First-principles data

NH2 adsorbed on Mo(110) precovered with 1.1 C6H6 per nm² (1.75 nm² cell) was studied in RPBE//rev-vdW-DF2 (remark: the same calculation in rev-vdW-DF2 missed its lab check on clean surfaces; the clean surface's cell may differ in width), where its change in adsorption energy from the clean surface (positive if weaker) equals 0.08 eV.
SiH3SiH2 adsorbed on the (0001) face of ruthenium with an existing adlayer of 2.5 acac/nm² (1.59 nm² cell, acac: acetylacetonate) was studied in RPBE//rev-vdW-DF2 (remark: the same calculation in rev-vdW-DF2 missed its lab check on clean surfaces; an adsorbate has partly split; an adsorbed state may be short-lived; the clean surface's cell may differ in width), where its change in adsorption energy from the clean surface (positive if weaker) equals 0.84 eV.